| crystal | symmetry | case | theory | remark | E_f [eV] |
|---|---|---|---|---|---|
| MnCr2O4 | Fd-3m | neutral Mn vacancy, 28-atom cell, from the pure elements | DFT-PBE | doubtful | 2.3 |
| CrCS | Pmn2₁, #31 | neutral vacant carbon site (Va_C), relative to the pure elements, supercell of 24 atoms | MACE-MPA-0 (machine-learned potential) | doubtful: it relaxed to a cell whose proportions differ from the given one's by over 8% | -1.0 |